Computed values

chlorine substituting for oxygen in amorphous indium zinc oxide with In:Zn = 1:3, at an O site originally bonded to In at 2.08 Å, In at 2.11 Å, Zn at 2.15 Å, In at 2.35 Å by DD-PBE0 (remark: a learned potential made the glass; not checked against measurements; one site in one model) → O vacancy filling energy relative to ½Cl2 (q = 0 empty, q = +1 filled, EF at the CBM, negative if exothermic) -0.86 eV, O vacancy filling energy relative to ½Cl2 (q = +2 empty, q = +1 filled, EF at the CBM, negative if exothermic) -0.96 eV